First-principles data

With r²SCAN, we obtain for Hf2N in P-3m1 a calculated electronic band gap of 0.00 eV.
Calculations on Na₂SO₃ (disodium sulfite) in P-3 with HSE yield a calculated electronic band gap of 6.44 eV.
With HSE, we obtain for Na₅Sr₄Ta₇O₂₄ in R3 a calculated electronic band gap of 4.43 eV.
Calculations on K₂CuGaP₂ in Ibam with HSE yield a calculated electronic band gap of 1.00 eV.
With HSE, we obtain for Y2CF2 in P-3m1 a calculated electronic band gap of 1.95 eV.
Calculations on Ba₈Hf₇TiO₂₄ in P4mm with HSE yield a calculated electronic band gap of 4.61 eV.
Calculations on RbK₂Au₃As₂ in R-3m with HSE yield a calculated electronic band gap of 1.44 eV.
Calculations on SnS2 in C2/m with HSE06+D3 yield a calculated electronic band gap of 1.61 eV. Experimentally, SnS2 (P-3m1) has a band gap of 2.1 eV (n-type).
Calculations on RbCuH₂ in Immm with r²SCAN yield a calculated electronic band gap of 1.64 eV.
Calculations on Sr₅LaAlSi₅ in Amm2 with r²SCAN yield a calculated electronic band gap of 0.00 eV.
With HSE, we obtain for Mg₂PbP₂ in P-3m1 a calculated electronic band gap of 0.91 eV.
Calculations on Bi2CdS4 in C2/m with HSE yield a calculated electronic band gap of 2.01 eV.
With HSE, we obtain for KLaTi2O6 in R3 a calculated electronic band gap of 3.78 eV.
Calculations on CsInBr₃ in Fm-3m with HSE yield a calculated electronic band gap of 1.07 eV.
Calculations on AsSeI in P21/c with DD-r2SCANH with spin-orbit coupling yield a calculated electronic band gap of 2.12 eV.
With DD-RSH-CAM with spin-orbit coupling, we obtain for Zn₂GeSe₄ in P-42m a calculated electronic band gap of 1.88 eV.
With HSE, we obtain for PbTeO3 in Cc a calculated electronic band gap of 3.78 eV.
With DD-r2SCANH, we obtain for KPO₃ (potassium metaphosphate) in Pnma a calculated electronic band gap of 9.74 eV.
Calculations on AgAsSe₂ in R-3m with HSE yield a calculated electronic band gap of 0.39 eV. Experiment gives AgAsSe2 (rocksalt (B1), Fm-3m) a band gap of 0.9 eV.
Calculations on LaMgZn in P-62m with GGA-PBEsol yield a calculated electronic band gap of 0.00 eV.
With r²SCAN, we obtain for Sr₂MgCd₂ in Immm a calculated electronic band gap of 0.00 eV.
Calculations on Zn2Al3Sb3Te2 in C2 with r2SCAN+rVV10 yield a calculated electronic band gap of 1.75 eV.
Calculations on NbOBrF in C2 with r2SCAN+rVV10 yield a calculated electronic band gap of 0.72 eV.
With HSE, we obtain for Hg₂MoO₄ (mercury(I) molybdate) in C2/c a calculated electronic band gap of 3.25 eV.